## Cu3HgZn2GaSiTe8 (#16)
strained cells' stresses (r2SCAN) results
longitudinal modulus, as AMSET was given it: 86 GPa

## SnGeTe2 (#160), temperature: 600, bands: hse06, carriers: electrons, doping: 19
strained cells' stresses (r2SCAN+rVV10) results
longitudinal modulus, as AMSET was given it: 68 GPa

## NbCoSn (#216), temperature: 300, bands: hse06, carriers: holes, doping: 19
strained cells' stresses (r2SCAN) results
longitudinal modulus, as AMSET was given it: 283 GPa

## TlCuHfSe3 (Cmcm), temperature: 600, bands: hse06, carriers: electrons, doping: 19
strained cells' stresses (r2SCAN+rVV10) results
longitudinal modulus, as AMSET was given it: 83 GPa

## TiAuIn (F-43m), temperature: 300, bands: hse06, carriers: holes, doping: 19
strained cells' stresses (r2SCAN) results
longitudinal modulus, as AMSET was given it: 181 GPa

## KBiTe2 (R-3m), temperature: 600, bands: hse06, carriers: holes, doping: 19
strained cells' stresses (r2SCAN+rVV10) results
longitudinal modulus, as AMSET was given it: 53 GPa

## BaAgP (P63/mmc), temperature: 600, bands: hse06, carriers: holes, doping: 19
strained cells' stresses (r2SCAN+rVV10) results
longitudinal modulus, as AMSET was given it: 109 GPa

## Be2AsN3 (#44), temperature: 300, bands: hse06, carriers: holes, doping: 19
strained cells' stresses (r2SCAN) results
longitudinal modulus, as AMSET was given it: 427 GPa